Calculations on orthorhombic ZrSnSe4 (space group Imma, No. 74) (under biaxial strain of +2% in the (100) plane) with GGA-PBE yield a longest Se bond length in the first coordination shell of 2.846 angstrom and a strain along the (100) plane normal of -1.180 %.
With PBE+D3(BJ), we obtain for orthorhombic W2Se3Te (space group Imm2, No. 44) (under biaxial strain of -0.5% in the (010) plane) a longest Se bond length in the first coordination shell of 2.545 angstrom and a strain along the (010) plane normal of 0.222 %.
Calculations on orthorhombic Ge4SSe3 (space group Pmc21, No. 26) with rev-vdW-DF2 yield a longest Se bond length in the first coordination shell of 2.615 angstrom.
Calculations on CuSe (space group Cmcm) (-0.8% biaxial strain in the (001) plane) with GGA-PBEsol yield a longest Se bond length in the first coordination shell of 2.447 angstrom.
Calculations on orthorhombic Na3AlCSe (space group Ima2, No. 46) (under biaxial strain of +1% in the (001) plane) with GGA-PBEsol yield a longest Se bond length in the first coordination shell of 3.251 angstrom and a strain along the (001) plane normal of -0.856 %.
With r²SCAN, we obtain for orthorhombic Cu3VSe2S2 (space group Cmm2, No. 35) (under biaxial strain of -2.4% in the (010) plane) a longest Se bond length in the first coordination shell of 2.416 angstrom and a strain along the (010) plane normal of 1.781 %.
Calculations on monoclinic In4Se3S (space group Cm, No. 8) (under biaxial strain of +1.5% in the (100) plane) with PBE+D3(BJ) yield a longest Se bond length in the first coordination shell of 2.682 angstrom and a strain along the (100) plane normal of -1.231 %.
Calculations on Cu2WS2Se2 (space group Fmm2) (+0.8% uniaxial strain along [010]) with PBE+D3(BJ) yield a longest Se bond length in the first coordination shell of 2.438 angstrom and a mean strain normal to the load axis of -0.233 %.